Pt (space group Fm-3m), Cl bound to a monovacancy, Cl next to 9 Pt by RPBE on rescaled r2SCAN geometries (remark: not checked against measurements; run without spin, though r2SCAN would give the crystal moments; the small cell strains the interstitial, raising its energy) → binding energy Eb between the vacancy and the Cl interstitial (zero-point vibrations omitted, positive if binding is favourable) 3.02 eV, zero-point-corrected vacancy binding energy E_bind of interstitial Cl (ZPE from r2SCAN, positive when binding is favorable) 3.06 eV
RuSi (space group Pm-3m), Cl trapped at a vacancy of Si, Cl next to 8 Ru and 6 Si by PBEsol on rescaled r2SCAN geometries (remark: not checked against measurements; the small cell strains the interstitial, raising its energy) → binding energy Eb between the vacancy and the Cl interstitial (zero-point vibrations omitted, positive if binding is favourable) 5.45 eV, zero-point-corrected vacancy binding energy E_bind of interstitial Cl (ZPE from r2SCAN, positive when binding is favorable) 5.46 eV
PtAl2 (space group Fm-3m), chlorine trapped by the aluminum vacancy, Cl next to 4 Pt and 6 Al by r2SCAN+rVV10 on rescaled r2SCAN geometries (remark: not checked against measurements; a lower, broken-up form of the interstitial isn't counted) → binding energy Eb between the vacancy and the Cl interstitial (zero-point vibrations omitted, positive if binding is favourable) 2.63 eV, zero-point-corrected vacancy binding energy E_bind of interstitial Cl (ZPE from r2SCAN, positive when binding is favorable) 2.63 eV
Ta (space group Im-3m), Cl trapped at a vacancy, Cl next to 5 Ta by r2SCAN+rVV10 on rescaled r2SCAN geometries (remark: not checked against measurements) → binding energy Eb between the vacancy and the Cl interstitial (zero-point vibrations omitted, positive if binding is favourable) 3.13 eV, zero-point-corrected vacancy binding energy E_bind of interstitial Cl (ZPE from r2SCAN, positive when binding is favorable) 3.15 eV
RuAl (space group Pm-3m), Cl trapped at a vacancy of Al, Cl next to 8 Ru and 6 Al by r2SCAN+rVV10 on rescaled r2SCAN geometries (remark: not checked against measurements; the lone vacancy reconstructs, with one Ru atom moved from its own site to a site of Al) → binding energy Eb between the vacancy and the Cl interstitial (zero-point vibrations omitted, positive if binding is favourable) 4.35 eV, zero-point-corrected vacancy binding energy E_bind of interstitial Cl (ZPE from r2SCAN, positive when binding is favorable) 4.40 eV
Ni (space group Fm-3m), Cl bound to a monovacancy, ferromagnetic, Cl next to 12 Ni by r2SCAN on rescaled RPBE geometries (remark: not checked against measurements; this functional tends to overestimate metals' moments) → binding energy Eb between the vacancy and the Cl interstitial (zero-point vibrations omitted, positive if binding is favourable) 4.18 eV, energy released on trapping interstitial chlorine at the vacancy (positive if exothermic, with RPBE zero-point correction) 4.23 eV
AuAl2 (space group Fm-3m), chlorine trapped by the aluminum vacancy, Cl next to 4 Au and 6 Al by PBEsol on rescaled r2SCAN geometries (remark: not checked against measurements) → binding energy Eb between the vacancy and the Cl interstitial (zero-point vibrations omitted, positive if binding is favourable) 2.37 eV, zero-point-corrected vacancy binding energy E_bind of interstitial Cl (ZPE from r2SCAN, positive when binding is favorable) 2.37 eV
Mo3Al (space group Pm-3n), chlorine trapped by the molybdenum vacancy, Cl next to 3 Al and 6 Mo by r2SCAN+rVV10 on rescaled r2SCAN geometries (remark: not checked against measurements) → binding energy Eb between the vacancy and the Cl interstitial (zero-point vibrations omitted, positive if binding is favourable) 6.03 eV, zero-point-corrected vacancy binding energy E_bind of interstitial Cl (ZPE from r2SCAN, positive when binding is favorable) 6.06 eV
IrAl (space group Pm-3m), chlorine trapped by the iridium vacancy, Cl next to 8 Al and 1 Ir by PBEsol on rescaled r2SCAN geometries (remark: not checked against measurements; the real crystal is probably full of vacancies, unlike this ideal one; the small cell strains the interstitial, raising its energy) → binding energy Eb between the vacancy and the Cl interstitial (zero-point vibrations omitted, positive if binding is favourable) 4.57 eV, zero-point-corrected vacancy binding energy E_bind of interstitial Cl (ZPE from r2SCAN, positive when binding is favorable) 4.61 eV
NiAl (space group Pm-3m), chlorine trapped by the nickel vacancy, Cl next to 8 Al and 6 Ni by RPBE on rescaled r2SCAN geometries (remark: not checked against measurements; the small cell strains the interstitial, raising its energy) → binding energy Eb between the vacancy and the Cl interstitial (zero-point vibrations omitted, positive if binding is favourable) 2.89 eV, zero-point-corrected vacancy binding energy E_bind of interstitial Cl (ZPE from r2SCAN, positive when binding is favorable) 2.93 eV
Al3Sc (space group Pm-3m), Cl trapped at a vacancy of Al, Cl next to 8 Al and 4 Sc by PBEsol on rescaled r2SCAN geometries (remark: not checked against measurements) → binding energy Eb between the vacancy and the Cl interstitial (zero-point vibrations omitted, positive if binding is favourable) 3.51 eV, zero-point-corrected vacancy binding energy E_bind of interstitial Cl (ZPE from r2SCAN, positive when binding is favorable) 3.54 eV
Ni3Al (space group Pm-3m), Cl trapped at a vacancy of Al, Cl next to 12 Ni by r2SCAN (remark: not checked against measurements; run without spin, though r2SCAN would give the crystal moments; the small cell strains the interstitial, raising its energy) → binding energy Eb between the vacancy and the Cl interstitial (zero-point vibrations omitted, positive if binding is favourable) 3.81 eV, binding energy Eb between the vacancy and the Cl interstitial (zero-point vibrations included, positive if binding is favourable) 3.85 eV
CuAl2 (space group I4/mcm), chlorine trapped by the aluminum vacancy, Cl next to 4 Al and 2 Cu by r2SCAN (remark: not checked against measurements) → binding energy Eb between the vacancy and the Cl interstitial (zero-point vibrations omitted, positive if binding is favourable) 1.54 eV, binding energy Eb between the vacancy and the Cl interstitial (zero-point vibrations included, positive if binding is favourable) 1.55 eV
NiSi (space group Pnma), Cl trapped at a vacancy of Ni, Cl next to 5 Ni and 1 Si, one Si atom moved from its own site to a site of Ni by RPBE on rescaled r2SCAN geometries (remark: not checked against measurements; the small cell strains the interstitial, raising its energy) → binding energy Eb between the vacancy and the Cl interstitial (zero-point vibrations omitted, positive if binding is favourable) 1.79 eV, zero-point-corrected vacancy binding energy E_bind of interstitial Cl (ZPE from r2SCAN, positive when binding is favorable) 1.78 eV
CoAl (space group Pm-3m), chlorine trapped by the aluminum vacancy, Cl next to 8 Co and 1 Al by PBEsol on rescaled r2SCAN geometries (remark: not checked against measurements; run without spin, though r2SCAN would give the crystal moments; the small cell strains the interstitial, raising its energy) → binding energy Eb between the vacancy and the Cl interstitial (zero-point vibrations omitted, positive if binding is favourable) 5.38 eV, zero-point-corrected vacancy binding energy E_bind of interstitial Cl (ZPE from r2SCAN, positive when binding is favorable) 5.41 eV